DFT results

Formula	Symmetry	Case	Functional	Remark	Result	observed
Cd1 Mg1 Te2	P4/mmm	-	LDA	-	unit cell dimension a 4.173 angstrom; lattice parameter c 5.909 angstrom; mass density 6.324 g/cm³; mean nearest-neighbour distance 2.951 angstrom; minimum distance from Mg to its nearest neighbors 2.951 angstrom; first-shell Mg bond distance (max.) 2.955 angstrom	-
Ge1 Mg1 N2	P3m1	(0001)-plane biaxial strain: +3%, cell clamped out of plane	PBEsol	without LO-TO splitting	maximum zone-center phonon frequency (no LO-TO splitting) 780 cm⁻¹	-
C1 N3 Ti4	Pmmm	-	PBE	doubtful: it includes the strain energy of another functional's geometry	formation energy -1.5 eV per atom	-
Al1 Ga3 In1 P5	R3m	(0001) in-plane biaxial strain of +0.75%	r²SCAN	-	computed VBM–CBM gap 1.5 eV	-
Mg4 O8 Si1 Sn1	F-43m	(001) in-plane biaxial strain of +3%	rigid-ion Morse (force field)	-	mean atomic volume 11 Å3/atom	-
Ba2 Fe1 Nb1 O6	P4/mmm	(001) in-plane biaxial strain of -3%	LDA+U	not the ground state; doubtful	strain energy 29.87 meV per atom; average in-plane stress (tensile positive) -12.48 GPa	-
S1 Se1 Sn4 Te2	P2/m	-	optB88-vdW	-	formation energy -0.4 eV per atom	-
Ge1 Si3 W2	Amm2	(001)-plane biaxial strain: -2.25%, cell clamped out of plane	PBEsol	-	strain energy 25.48 meV per atom; average in-plane stress (tensile positive) -13.71 GPa	-
Cd3 Mg1 O4	P-43m	-	PBE	-	electron effective mass 0.11 m0	-
Mo1 S1 Se1	P-3m1	-	PBE+D3(BJ)	-	G_VRH 43.00 GPa; Young's modulus (Voigt–Reuss–Hill average) 103.8 GPa; elastic modulus C11 207.4 GPa; elastic modulus C12 47.16 GPa; elastic modulus C13 12.38 GPa	-
Ca3Mn2Ga2	Pbcm	-	PBE	-	unit cell dimension a 6.022 angstrom; unit cell dimension b 8.120 angstrom; lattice parameter c 13.63 angstrom	-
Al1 As1 Ga3 P3	Cm	-	PBEsol	-	minimum distance from Ga to its nearest neighbors 2.347 angstrom; first-shell Ga bond distance (max.) 2.443 angstrom	-
Pt3S4Se2	P-3m1	on the lattice of Ge3S4Se2	rVV10	-	mean nearest-neighbour distance 2.447 angstrom; average distance from the Pt site to its 6 nearest neighbors 2.458 angstrom	-
Mg3 S4 Zn1	C2/m	-	HSE06@PBE	-	computed direct band gap 3.031 eV	-
Bi1 Fe2 O6 Sc1	P4/mmm	-	PET-OMat-S (machine-learned potential)	-	mean atomic volume 12 Å3/atom	-
Ba1 Hf2 O6 Sr1	P4/mmm	uniaxially strained by +1% along [001]	PBE	doubtful	hole effective mass (harmonic mean over directions) 1.234 m0	-
orthorhombic Ba2LaCu3O7	-	-	PET-OMAD-S (machine-learned potential)	-	mean atomic volume 14 Å3/atom	-
ZrMoSi2	R-3m	-	SCAN	-	mean atomic volume 17 Å3/atom	-
InGa4P4Sb	R3m	+1% uniaxial strain along [0001], other dimensions held	PBEsol	-	strain energy 0.912 meV per atom; uniaxial stress (tension positive) 1.421 GPa	-
Ca1 O2 Zn1	I41/amd	-	LAK	-	mean atomic volume 12 Å3/atom	-
Cd2 S3 Se1 Zn2	P3m1	-	PBEsol	-	electron effective mass 0.12 m0	-
Mg2SnSiO6	R3	-	PBE	-	unit cell dimension a 5.086 angstrom; lattice parameter c 13.78 angstrom; mass density 4.702 g/cm³; mean nearest-neighbour distance 1.898 angstrom; minimum distance from O to its nearest neighbors 1.794 angstrom; first-shell O bond distance (max.) 2.172 angstrom	-
Se2 Zr1	Fm-3m	-	r2SCAN+D3(BJ)	-	mass density 5.886 g/cm³; mean nearest-neighbour distance 2.837 angstrom; unit cell dimension a 6.551 angstrom; shortest distance between zirconium and a neighbouring atom 2.837 angstrom	Se2 Zr1 (P-3m1): density 5.47 g/cm³
Mn2 O5 Rb6	C2/m	-	PBE+U	-	mean atomic volume 24 Å3/atom	-